1. KCdGeAs2 (No. 2): r2SCAN+rVV10 E_f -0.39 eV atom⁻¹
2. (210) half-Heusler titanium nickel tin surface, no spin: r²SCAN E_surf 2.15 J/m²